compound & space group & method & calculated widest gap near the Fermi level [eV] & calculated gap between filled and empty levels [eV] & expt. \\
\hline
AgZnGaTe3 & Cm, monoclinic & HSE06 & 0.964 & 0.964 & - \\
AlF3 & Pm-3m & HSE06 & 10.09 & 10.09 & AlF3 (R-3c): band gap = 11.0 eV (approximate value) \\